hydroxylated m-HfO$_2$(-111) (2.3 terminal OH nm⁻², 2.3 bridging OH nm⁻²), reaction O-H* + Hf(NEt2)4 → O-Hf(NEt2)3* + HNEt2 (first ligand exchange), surface supercell of 1.31 nm² by r²SCAN+rVV10 (remark: crowded by its periodic images) => Bader charge of the reacting Hf atom at the transition state 2.50 e, Bader charge of the reacting N atom at the transition state -1.23 e
zinc-blende GeSi in F-43m, Mn on Ge's site by HSE06 hybrid DFT (remark: less sure for a partly filled d or f shell; this method missed its lab check) => transition level above valence band (0/-1) 0.46 eV, transition level below conduction band (0/-1) 0.64 eV
amorphous Ta$_2$O$_5$ surface bearing 4.7 OH groups per nm², MoOF4 adsorbed, supercell area of 1.27 nm² by transition-state theory on r²SCAN+rVV10 (remark: not checked against measurements; includes a surface proton's move; one patch of a glass that a learned potential made; the slab has a lower form) => Arrhenius activation energy of molecular desorption (250 °C) 1.70 eV, log10 of the prefactor of molecular desorption in s⁻¹ (250 °C) 18.3, log10 of the rate constant of molecular desorption in s⁻¹ (150 °C) -2.0, log10 of the rate constant of molecular desorption in s⁻¹ (250 °C) 1.9, log10 of the rate constant of molecular desorption in s⁻¹ (350 °C) 4.5, log10 of the rate constant of molecular desorption in s⁻¹ (450 °C) 6.4
cyclopentadiene adsorbed on Al/Ir-terminated IrAl(110) by detailed balance with unit sticking on RPBE//rev-vdW-DF2 (remark: the same calculation in rev-vdW-DF2 missed its lab check on binding energies) => log10 of the desorption rate constant in s⁻¹ (200 °C) 10.4, log10 of the desorption rate constant in s⁻¹ (300 °C) 11.8, log10 of the desorption rate constant in s⁻¹ (400 °C) 12.7
bare Ru(0001), acetone adsorbed, 1.01 nm² cell by r²SCAN+rVV10 => change in the cell's dipole moment on adsorption (positive if its positive end points outward) 0.29 e Å, change in work function on adsorption -0.53 eV, zero-point correction to the adsorption energy 0.00 eV, harmonic entropy of adsorption (250 °C, 1 bar) -199 J/(mol K)
neutral Ca atom interacting with a neutral Hf atom in vacuum, lowest state found, E(AB) − E(A) − E(B) by scalar-relativistic MP2 (remark: not checked against measurements; lacks spin-orbit coupling, which matters here) => interaction energy (1 Å apart) 138.1 eV, interaction energy (1.1 Å apart) 90.40 eV, interaction energy (1.2 Å apart) 59.63 eV, interaction energy (1.3 Å apart) 39.86 eV, interaction energy (1.4 Å apart) 26.84 eV, interaction energy (1.5 Å apart) 18.23 eV
amorphous In-Ga-Zn oxide (In:Ga:Zn = 1:1:2), O atom (bonded to 1 In, 2 Ga and 1 Zn; 3.98 Å from the defect) at interstitial H (charge +1; as a hydroxyl; nearest metals Zn at 2.6 Å, In at 2.6 Å, In at 2.8 Å, Zn at 2.8 Å and Ga at 3.0 Å) by HSE06 on r²SCAN geometries (remark: such values missed their lab check; a learned potential made the glass) => quadrupole coupling C_Q of ¹⁷O -3.91 MHz
hexagonal lanthanum(III) oxide, Zn$_{\mathrm{La}}$, total magnetization (μB): 3 for q = +2, 2 for q = +1 by r2SCAN meta-GGA (remark: the same atoms are lower as another defect; the spin is unsure; one charge would lose its carrier to a band) => mass-weighted displacement ΔQ between the charge states (+2/+1) 8.66 amu^½ Å, largest displacement of an atom between the charge states (+2/+1) 0.95 Å
tetragonal (P42/nmc) HfO2 with Ce on 9.38% of the cation sites, stress-free, one quasi-random Hf29Ce3O64 cell by DFT (PBEsol) (remark: the same calculation in r2SCAN+rVV10 missed its lab check; functionals disagree widely) => mean static permittivity (at fixed strain) 64.7, lowest principal static permittivity (at fixed strain) 21.2, middle principal static permittivity (at fixed strain) 77.9, highest principal static permittivity (at fixed strain) 94.9
amorphous indium zinc oxide with an atomic In:Zn ratio of 5:1, In atom (bonded to 4 O; to 5 O without the defect; 2.68 Å from the defect) at an O vacancy (charge 0; the missing O was bonded to 4 In; nearest metals In at 2.1 Å, In at 2.2 Å, In at 2.6 Å, In at 2.7 Å and Zn at 3.3 Å) by r2SCAN meta-GGA (remark: such values missed their lab check, which had only other elements; a learned potential made the glass; the structure isn't a minimum in HSE06) => quadrupole coupling C_Q of ¹¹⁵In 307 MHz, field-gradient asymmetry η 0.24
(2×1)-reconstructed Si(100) with each dimer atom capped by a single Cl compared with amorphous SiO$_2$ bearing 4.1 OH/nm², initial uptake of methylsilane with no inhibitor, partial pressure of the precursor: 10 Pa by transition-state theory on rev-vdW-DF2//r²SCAN+rVV10 (no better than guessing on published processes) (remark: this method missed its lab check on sticking probabilities; first steps on ideal surfaces, not a film's selectivity; one patch of a glass that a learned potential made; the limits are for a further step that takes 1 s or no time; the slab has a lower form; this approach missed its lab check on selectivity; uptake on Cl-terminated Si may be too high) => lower limit of log10 of the uptake rate on Cl-terminated Si over that on SiO2 (400 °C) -11.5, lower limit of log10 of the uptake rate on Cl-terminated Si over that on SiO2 (500 °C) -11.7, lower limit of log10 of the uptake rate on Cl-terminated Si over that on SiO2 (600 °C) -11.9, upper limit of log10 of the uptake rate on Cl-terminated Si over that on SiO2 (400 °C) -2.0, upper limit of log10 of the uptake rate on Cl-terminated Si over that on SiO2 (500 °C) -1.7, upper limit of log10 of the uptake rate on Cl-terminated Si over that on SiO2 (600 °C) -1.4
amorphous In-Ga-Zn-O (In:Ga:Zn = 1:1:4), O atom (neighbours Ga at 1.87 Å (which has 4 O), Zn at 1.98 Å (3 O), Zn at 2.01 Å (5 O), Zn at 2.15 Å (4 O); 2.55 Å from the defect) at an O vacancy holding one H (charge +1; as H on metal; the missing O was bonded to 1 In and 3 Zn; nearest metals Zn at 1.9 Å, Zn at 1.9 Å, Zn at 1.9 Å, In at 2.4 Å and Zn at 3.4 Å) by r2SCAN meta-GGA (remark: such values missed their lab check; a learned potential made the glass; the sign means little, as η is near 1) => quadrupole coupling C_Q of ¹⁷O -3.56 MHz, field-gradient asymmetry η 0.93